DFT results

crystal, symmetry, case, functional, remark, isotropic hyperfine parameter a for ¹⁷O [MHz], ¹⁷O anisotropic HFCC A_aniso (A∥ = A_iso + 2A_aniso) [MHz], ¹⁷O quadrupole coupling constant [MHz], spin-up minus spin-down electron count in the atom's Voronoi cell [electrons]
quartz (silicon dioxide), P3221, "hydrogen–fluorine complex (H_i–F_i), charge -1, spin 1/2, about C1 symmetry, nucleus: O with 2 Si at 1.57 to 1.68 Å, 2.43 Å from the atom with the most spin", PBEsol on HSE06 geometries, this charge is never the stable one, -4.64, -8.59, -4.97, 0.049